hybrid DFT (HSE06) predicts that Ba3RuO6 (space group P2_1/c) has a calculated band gap of 1.36 eV. DFT (r2SCAN) predicts that the (01-15) surface of molybdenum triboride (MoB3) (space group R-3m) has a surface energy of 3.26 J/m². DFT (r2SCAN) gives Na5InS4 (space group P2_1/m) a density of 2.56 g/cm³, an energy above competing phases of -15 meV/atom and a cohesive energy of 3.19 eV/atom. DFT (r2SCAN) gives the (100) surface of alpha-VIr a surface energy of 2.98 J/m².